DFT results

r2SCAN meta-GGA run on WC [P-6m2], B trapped at a vacancy of C, B coordination: 6 W + 2 C, vacancy E_f included, reference states: α-B (rhombohedral) and pure C (remark: not checked against measurements) finished: solution energy without ZPE correction = 0.80 eV
RPBE on r2SCAN geometries run on Al3Ni2 [P-3m1], point defect Be(Ni), Δμ_i ≤ 0 and vacancy E_f ≥ 0 as the only bounds on the rich limits, no limits from other compounds (remark: not checked against measurements) finished: solution energy of Be under Ni-rich conditions, relative to bulk Be = 1.32 eV, solution energy of Be under Al-rich conditions, relative to bulk Be = -0.16 eV
RPBE on r2SCAN geometries run on Pt atom dissolved interstitially in amorphous Ta40W35Si25, relaxation started from the biggest holes in the network, averaged over sites (remark: not checked against measurements; a learned potential made the glass; the glass settled further at some sites) finished: solution energy referenced to bulk Pt = -0.30 eV
r2SCAN meta-GGA run on TaN [P-62m], point defect Ru(N), Δμ_i ≤ 0 and vacancy E_f ≥ 0 as the only bounds on the rich limits, no limits from other compounds (remark: not checked against measurements; may not be converged with the cell's size) finished: solution energy of Ru under Ta-rich conditions, relative to bulk Ru = 5.23 eV, solution energy of Ru under N-rich conditions, relative to bulk Ru = 7.93 eV
RPBE on r2SCAN geometries run on Ta4N3 [I4/mmm], point defect Cd(i), defect rock salt, vacancies ordered (remark: not checked against measurements) finished: solution energy of Cd relative to bulk Cd = 8.08 eV
optB86b-vdW on r2SCAN geometries run on AlNi [Pm-3m], point defect Nb(Al), Δμ_i ≤ 0 and vacancy E_f ≥ 0 as the only bounds on the rich limits, no limits from other compounds (remark: not checked against measurements) finished: solution energy of Nb under Ni-rich conditions, relative to bulk Nb = 0.17 eV, solution energy of Nb under Al-rich conditions, relative to bulk Nb = 1.24 eV
RPBE on r2SCAN geometries run on RhSi [Pnma], point defect Ta(Si), Δμ_i ≤ 0 and vacancy E_f ≥ 0 as the only bounds on the rich limits, no limits from other compounds (remark: not checked against measurements) finished: solution energy of Ta under Rh-rich conditions, relative to bulk Ta = 0.45 eV, solution energy of Ta under Si-rich conditions, relative to bulk Ta = 2.03 eV
r2SCAN on r2SCAN+rVV10 geometries run on amorphous phase of MgAl2O4, one Ar atom, lowest-energy site in one cell, centered 2.15 Å from the nearest atom of the pristine glass, shortest contact Ar–O 2.59 Å (remark: not checked against measurements; a learned potential made the glass; bonds of the glass change) finished: energy of solution from the gas phase (negative if energetically favourable) = 2.27 eV
PBE0-D3(BJ) on r2SCAN+rVV10 geometries run on amorphous Al2SiO5, one Kr atom, at one cell's lowest site, centred 2.55 Å from the nearest atom of the undisturbed glass, closest contact Kr to O 2.78 Å (remark: not checked against measurements; a learned potential made the glass) finished: energy of solution from the gas phase (negative if energetically favourable) = 0.37 eV
PBEsol on r2SCAN geometries run on NiSi2 [Fm-3m], point defect Re(Ni), Δμ_i ≤ 0 and vacancy E_f ≥ 0 as the only bounds on the rich limits, no limits from other compounds (remark: not checked against measurements) finished: solution energy of Re under Ni-rich conditions, relative to bulk Re = 0.77 eV, solution energy of Re under Si-rich conditions, relative to bulk Re = -0.59 eV
r2SCAN meta-GGA run on Na atom dissolved interstitially in amorphous Ti47N33O20, relaxation started from the biggest holes in the network, averaged over sites (remark: not checked against measurements; a learned potential made the glass) finished: solution energy referenced to bulk Na = 0.47 eV
PBEsol on r2SCAN geometries run on AlMo3 [Pm-3n], point defect Ca(Mo), Δμ_i ≤ 0 and vacancy E_f ≥ 0 as the only bounds on the rich limits, no limits from other compounds (remark: not checked against measurements) finished: solution energy of Ca under Mo-rich conditions, relative to bulk Ca = 3.23 eV, solution energy of Ca under Al-rich conditions, relative to bulk Ca = 2.91 eV
r2SCAN meta-GGA run on Mo3Si [Pm-3n], point defect Ir(Si) (remark: not checked against measurements) finished: heat of solution of iridium (references: bulk Ir and bulk Si) = 1.11 eV
r2SCAN meta-GGA run on Y atom dissolved interstitially in amorphous MoN, relaxation started from the biggest holes in the network, averaged over sites (remark: not checked against measurements; a learned potential made the glass; the glass settled further at some sites) finished: solution energy referenced to bulk Y = -2.60 eV
r2SCAN meta-GGA run on TaSi2 [P6_222], point defect K(Si), Δμ_i ≤ 0 and vacancy E_f ≥ 0 as the only bounds on the rich limits, no limits from other compounds (remark: not checked against measurements) finished: solution energy of K under Ta-rich conditions, relative to bulk K = 6.04 eV, solution energy of K under Si-rich conditions, relative to bulk K = 6.73 eV
PBEsol on r2SCAN geometries run on HfC [Fm-3m], point defect Cd(Hf), Δμ_i ≤ 0 and vacancy E_f ≥ 0 as the only bounds on the rich limits, no limits from other compounds (remark: not checked against measurements) finished: solution energy of Cd under Hf-rich conditions, relative to bulk Cd = 6.51 eV, solution energy of Cd under C-rich conditions, relative to bulk Cd = 5.30 eV
RPBE on r2SCAN geometries run on Mo2C [Pbcn], point defect Be(C), Δμ_i ≤ 0 and vacancy E_f ≥ 0 as the only bounds on the rich limits, no limits from other compounds (remark: not checked against measurements) finished: solution energy of Be under Mo-rich conditions, relative to bulk Be = 1.37 eV, solution energy of Be under C-rich conditions, relative to bulk Be = 1.92 eV
r2SCAN meta-GGA run on Ni atom dissolved interstitially in amorphous GeSe, defect charge +1, E_F at mid-gap, mean over cells (lowest-energy site in each) (remark: not checked against measurements; a learned potential made the glass; charge or spin leaves the guest in some cells) finished: solution energy referenced to bulk Ni = -0.21 eV, insertion energy relative to an isolated Ni atom = -4.80 eV
optB86b-vdW on r2SCAN geometries run on ZrC [Fm-3m], point defect In(Zr) (remark: not checked against measurements) finished: heat of solution of indium (references: bulk In and bulk Zr) = 6.09 eV
r2SCAN+rVV10 on rescaled r2SCAN geometries run on Ru2Al3 [I4/mmm], interstitial He, most stable site, He taken from He gas (remark: not checked against measurements) finished: solution energy without ZPE correction = 4.31 eV, solution energy including r2SCAN zero-point energy = 4.41 eV
r2SCAN+rVV10 on r2SCAN geometries run on Pt atom dissolved interstitially in amorphous InGaZnO4, defect charge +4, E_F at mid-gap, mean over cells (lowest-energy site in each) (remark: not checked against measurements; a learned potential made the glass) finished: solution energy referenced to bulk Pt = 1.32 eV, insertion energy relative to an isolated Pt atom = -4.79 eV
RPBE on rescaled r2SCAN geometries run on Ti [P6_3/mmc], S trapped at a vacancy, S coordination: 10 Ti, incl. E_f(vacancy), S source: H2S, H2 released (remark: not checked against measurements) finished: solution energy without ZPE correction = -0.50 eV, solution energy including r2SCAN zero-point energy = -0.59 eV
rev-vdW-DF2 on r2SCAN+rVV10 geometries run on amorphous LaAlO3, one N2 molecule, at one cell's lowest site, centred 2.39 Å from the nearest atom of the undisturbed glass, closest contact N to Al 2.25 Å (remark: not checked against measurements; a learned potential made the glass; bonds of the glass change) finished: energy of solution from the gas phase (negative if energetically favourable) = 0.62 eV
HSE06 on r2SCAN geometries run on one Mn interstitial in FSG (SiOF) with 7% F, defect charge +1, E_F at mid-gap, mean over cells (lowest-energy site in each) (remark: not checked against measurements; the glass is a bond-switching model) finished: insertion energy relative to an isolated Mn atom = -1.15 eV
r2SCAN meta-GGA run on Li atom dissolved interstitially in amorphous Ti38B25N37, relaxation started from the biggest holes in the network, averaged over sites (remark: not checked against measurements; a learned potential made the glass) finished: solution energy referenced to bulk Li = -0.83 eV
PBEsol on r2SCAN geometries run on an extra In atom in amorphous Ni50Zr50, relaxed from the largest voids, mean over sites (remark: not checked against measurements; a learned potential made the glass) finished: solution energy referenced to bulk In = 0.00 eV, E_sol(TS) of the lowest-barrier hop, ref. bulk In = 1.21 eV
r2SCAN meta-GGA run on Ti5Si3 [P63/mcm], interstitial He, most stable site, He next to 3 Ti, He taken from He gas (remark: not checked against measurements) finished: solution energy without ZPE correction = 2.27 eV, ZPE-corrected solution energy = 2.35 eV
RPBE on r2SCAN geometries run on TaTiN2 [I4_1/amd], point defect In(i), ordered phase of the alloy (remark: not checked against measurements; it pushes an atom of Ti off its site) finished: solution energy of In relative to bulk In = 12.20 eV
r2SCAN meta-GGA run on an extra Ag atom in amorphous Ru50Ti50, relaxed from the largest voids, mean over sites (remark: not checked against measurements; a learned potential made the glass; the glass settled further at some sites) finished: solution energy referenced to bulk Ag = 1.34 eV
optB86b-vdW on r2SCAN geometries run on AlTiN2 [I4_1/amd], point defect Be(Ti), ordered phase of the alloy (remark: not checked against measurements) finished: heat of solution of beryllium (references: bulk Be and bulk Ti) = 2.07 eV
r2SCAN meta-GGA run on Pd2Si [P-62m], interstitial Ni (remark: not checked against measurements; it pushes an atom of Pd off its site) finished: solution energy of Ni relative to bulk Ni = 0.44 eV
DD-PBE0 on r2SCAN geometries run on extra rhodium atom in H-free silicon oxycarbide glass containing 9% C, defect charge +3, E_F at mid-gap, mean over cells (lowest-energy site in each) (remark: not checked against measurements; the glass is a bond-switching model; this method may prefer other sites) finished: insertion energy relative to an isolated Rh atom = 3.94 eV